Calculated properties

Task: estimate the GAM result for MgGeAl₂In₂O₈ (Cm).
Answer: computed electronic band gap 1.91 eV

Q: What does r2SCAN+D4 give for Cu₃AsS₄ (Pmm2)?
A: The N(E) within ~0.4 eV of E_F is 0.477 states/eV per atom.

Q: What does r2SCAN meta-GGA give for In₃AlAs₂Sb₂ (P4̄m2)?
A: The unit cell dimension a is 4.403 Å, the unit-cell parameter c is 12.39 Å, the volumetric mass density is 5.285 g/cm3, the average nearest-neighbor distance is 2.664 Å, the shortest bond length from In to its first coordination sphere is 2.673 Å and the first-shell In bond distance (max.) is 2.793 Å.

Q: What does SevenNet-0 (machine-learned potential) give for Zn₅In₂O₈ (I4̄m2)?
A: The bulk modulus B is 93 GPa.